At the harmonic transition-state theory on RPBE//rev-vdW-DF2 level, the reaction Co(Me-amd)2* → Co(CH3NC(CH2)NCH3)(Me-amd)* + H* on Si-terminated CoSi2(111) precovered with 8.1 H per nm² (1.49 nm² cell, Me-amd: N,N'-dimethylacetamidinate) (remark: the layer has a lower arrangement that the search missed; may be too fast, as any rise to the separated fragments isn't counted) shows a log10 of the reaction probability per collision from the gas (300 °C, if the layer doesn't block it) of -10.2.
According to harmonic transition-state theory on rev-vdW-DF2, HI* → H* + I* on CH₂CHCH₂-precovered Ru(0001) (2.9 CH₂CHCH₂/nm²) (1.02 nm² cell) (remark: this method missed its lab check on clean surfaces' barriers; any barrier to entering the layer is left out) has a log10 of the reaction probability per collision from the gas (300 °C, if the layer doesn't block it) of 0.0.
At the harmonic transition-state theory on RPBE//rev-vdW-DF2 level, the elementary step CH₃CH(CH₃)OH* → CH₃C(CH₃)OH* + H* on CH₂CHCHCH₂-covered Mo(110) with 1.8 preadsorbed CH₂CHCHCH₂ per nm² (1.12 nm² cell) (remark: the layer has a lower arrangement that the search missed; any barrier to entering the layer is left out; may be too fast, as any rise to the separated fragments isn't counted) shows a log10 of the reaction probability per collision from the gas (300 °C, if the layer doesn't block it) of -15.0.
At the harmonic transition-state theory on optB88-vdW//rev-vdW-DF2 level, the reaction NiCp(NO)* → Ni(Cp)* + NO* on Ni/Si-terminated NiSi(111) precovered with 5.2 CH3 per nm² (1.16 nm² cell) (remark: the same calculation in rev-vdW-DF2 missed its lab check on clean surfaces' barriers; the layer rearranges into a higher form than its reference, and a lower one may exist; may be too fast, as any rise to the separated fragments isn't counted) shows a log10 of the reaction probability per collision from the gas (300 °C, if the layer doesn't block it) of -0.9.
According to harmonic transition-state theory on RPBE//rev-vdW-DF2, the reaction HI* → H* + I* on Rh(111) precovered with 1.3 hfac per nm² (1.57 nm² cell, hfac: hexafluoroacetylacetonate) (remark: any barrier to entering the layer is left out; the saddle is mainly another motion than the bond's breaking) has a log10 of the reaction probability per collision from the gas (300 °C, if the layer doesn't block it) of -1.8.
According to harmonic transition-state theory on optB88-vdW//rev-vdW-DF2, the reaction Mo(N(CH3)2)4* → Mo(N(CH3)2)3* + N(CH3)2* on Si-terminated tetragonal MoSi2(112) precovered with 4.8 I per nm² (1.65 nm² cell) (remark: the same calculation in rev-vdW-DF2 missed its lab check on clean surfaces' barriers; the surface itself rearranges; the layer rearranges into a higher form than its reference, and a lower one may exist; any barrier to entering the layer is left out; only an estimate, as no saddle converged; may be too fast, as any rise to the separated fragments isn't counted) has a log10 of the reaction probability per collision from the gas (300 °C, if the layer doesn't block it) of -4.9.
At the harmonic transition-state theory on RPBE//rev-vdW-DF2 level, HCHO* decomposition to HCO* + H* over Ir(111) in the presence of coadsorbed ethylcyclopentadienyl (EtCp) at 1.9 nm⁻² (1.61 nm² cell) (remark: any barrier to entering the layer is left out; the saddle is mainly another motion than the bond's breaking) shows a log10 of the reaction probability per collision from the gas (300 °C, if the layer doesn't block it) of -6.3.
At the harmonic transition-state theory on r2SCAN+rVV10//rev-vdW-DF2 level, Si₂Cl₆* dissociation into SiCl₂SiCl₃* and Cl* on Si-terminated TaSi₂(101̄2) with 15.7 preadsorbed F atoms per nm² (1.53 nm² cell) (remark: the same calculation in rev-vdW-DF2 missed its lab check on clean surfaces' barriers; the layer has a lower arrangement that the search missed; the barrier may be far too high, as the path may not begin at the reactant's lowest pose; the surface itself rearranges; counts from the reactant's rearranged layer; the top may be too high, as its layer is in a higher form than the reactant's; the search may have missed a lower arrangement of the layer; may include a further rebuilding of the surface; no saddle was found on the path; may be too fast, as any rise to the separated fragments isn't counted) shows a log10 of the reaction probability per collision from the gas (300 °C, if the layer doesn't block it) of -21.9.
According to harmonic transition-state theory on RPBE//rev-vdW-DF2, surface CoH(PF₃)₄ splitting into CoH(PF₃)₃ and PF₃, all adsorbed, on Co/Si-terminated CoSi(100) precovered with 3.8 I per nm² (1.56 nm² cell) (remark: the search may have missed a lower arrangement of the layer; may be too fast, as any rise to the separated fragments isn't counted) has a log10 of the reaction probability per collision from the gas (300 °C, if the layer doesn't block it) of -32.4.
At the harmonic transition-state theory on r2SCAN+rVV10//rev-vdW-DF2 level, the reaction PtCl2(CO)2* → PtCl2(CO)* + CO* on Si-terminated PtSi(011) (axes b < a < c) precovered with 15.8 Si per nm² (1.58 nm² cell) (remark: the same calculation in rev-vdW-DF2 missed its lab check on clean surfaces' barriers; the search may have missed a lower arrangement of the layer; only an estimate, as no saddle converged; may be too fast, as any rise to the separated fragments isn't counted) shows a log10 of the reaction probability per collision from the gas (300 °C) of 0.0.
According to harmonic transition-state theory on r2SCAN+rVV10//rev-vdW-DF2, the reaction Ta(CH3)3Cl2* → Ta(CH2)(CH3)2Cl2* + H* on Al-terminated Al3Ta(110) precovered with 7.2 Cl per nm² (1.4 nm² cell) (remark: the same calculation in rev-vdW-DF2 missed its lab check on clean surfaces' barriers; the layer has a lower arrangement that the search missed; the surface itself rearranges; counts from the reactant's rearranged layer; may include a further rebuilding of the surface; a lower path may have been missed; may be too fast, as any rise to the separated fragments isn't counted) has a log10 of the reaction probability per collision from the gas (300 °C, if the layer doesn't block it) of -11.9.
At the harmonic transition-state theory on RPBE//rev-vdW-DF2 level, the reaction SiH3Cl* → SiH2Cl* + H* on Si-terminated C54-TiSi2(111) precovered with 3.7 N(CH3)2 per nm² (1.36 nm² cell) (remark: any barrier to entering the layer is left out; no saddle, as the path falls straight to the products) shows a log10 of the reaction probability per collision from the gas (300 °C, if the layer doesn't block it) of -13.0.